DFT results

tantalum niobium nitride TaNb3N4 (R-3m, #166), at 1.5 GPa; r2SCAN; lattice parameter along the a axis 3.105 Å; lattice parameter c 30.65 Å; ρ 10.04 g/cm^3; nearest-neighbor distance averaged over all atoms 2.190 Å
sodium nickel boride NaNi3B (P6/mmm, #191); PBE; lattice parameter along the a axis 5.141 Å; lattice parameter c 5.085 Å
Al2SeS (P3m1, #156); PBE+D3(BJ); lattice parameter along the a axis 3.637 Å; lattice parameter c 15.98 Å; ρ 2.994 g/cm^3; nearest-neighbor distance averaged over all atoms 2.382 Å; shortest Se nearest-neighbour distance 2.427 Å; distance from Se to its farthest first-shell neighbor 2.427 Å
W3ZrS4Se4 (P-6m2, #187), -1.2% biaxial strain in the (0001) plane; PBE+D3(BJ); lattice parameter along the a axis 3.239 Å; lattice parameter c 25.18 Å; ρ 7.892 g/cm^3; nearest-neighbor distance averaged over all atoms 2.506 Å; shortest W nearest-neighbour distance 2.426 Å; distance from W to its farthest first-shell neighbor 2.528 Å
Mn-Fe-Co-Ni compound MnFeCoNi5 (Pmm2, #25), +1.2% biaxial strain in the (001) plane; PBEsol; lattice parameter along the a axis 3.516 Å; cell parameter along the b axis 3.573 Å; lattice parameter c 6.873 Å; ρ 8.907 g/cm^3; nearest-neighbor distance averaged over all atoms 2.446 Å; shortest Fe nearest-neighbour distance 2.415 Å
tetragonal SrC2 (I4/mmm); PBEsol; lattice parameter along the a axis 4.056 Å; lattice parameter c 6.753 Å; ρ 3.337 g/cm^3; nearest-neighbor distance averaged over all atoms 1.757 Å [expt.: a = 4.12, c = 6.69 Å (C11), density 3.26 g/cm³ (X-ray density)]
Ga2TeS (Ima2, #46), -0.75% biaxial strain in the (001) plane; PBE; lattice parameter along the a axis 6.296 Å; cell parameter along the b axis 7.539 Å; lattice parameter c 8.896 Å; ρ 4.705 g/cm^3; nearest-neighbor distance averaged over all atoms 2.605 Å; shortest S nearest-neighbour distance 2.334 Å
tetragonal perovskite SrTaNO2, +1.2% biaxial strain in the (001) plane; PBEsol; lattice parameter along the a axis 5.662 Å; lattice parameter c 8.157 Å; ρ 7.991 g/cm^3; nearest-neighbor distance averaged over all atoms 2.152 Å; shortest Ta nearest-neighbour distance 2.036 Å; distance from Ta to its farthest first-shell neighbor 2.039 Å [expt.: unstrained SrTaNO2 (tetragonal perovskite, I4/mcm): a = 5.703 Å (powder, X-ray Rietveld refinement)]
zirconium tantalum niobium nitride ZrTaNb4N6 (C2/m, #12), at 5 GPa; r2SCAN; lattice parameter along the a axis 16.21 Å; cell parameter along the b axis 3.117 Å; lattice parameter c 5.406 Å; ρ 9.321 g/cm^3; nearest-neighbor distance averaged over all atoms 2.186 Å; shortest Nb nearest-neighbour distance 2.165 Å
tungsten molybdenum selenide W3MoSe8 (Imm2, #44), +0.8% biaxial strain in the (010) plane; PBE+D3(BJ); lattice parameter along the a axis 3.307 Å; cell parameter along the b axis 25.46 Å; lattice parameter c 5.728 Å; ρ 8.810 g/cm^3; nearest-neighbor distance averaged over all atoms 2.538 Å; shortest W nearest-neighbour distance 2.534 Å
In2PAs (Pmn2_1, #31), +0.5% uniaxial strain along [100]; PBE; lattice parameter along the a axis 4.305 Å; cell parameter along the b axis 8.584 Å; lattice parameter c 6.035 Å; ρ 4.997 g/cm^3; nearest-neighbor distance averaged over all atoms 2.600 Å; shortest In nearest-neighbour distance 2.579 Å
Pb3SnSe2Te2 (Pmmm, #47); r2SCAN; lattice parameter along the a axis 4.483 Å; cell parameter along the b axis 6.325 Å; lattice parameter c 8.969 Å; ρ 7.531 g/cm^3; nearest-neighbor distance averaged over all atoms 3.152 Å